DFT results

Formula; System; Theory; Remark; Mixing energy relative to isostructural TiPtSe2Te2 and ZrPtSe2Te2 sheets [meV per atom]
Pt2TiZrSe4Te4; two-dimensional (2D) nanosheet; DFT (LDA); doubtful: it includes the strain energy of another functional's geometry; 3.397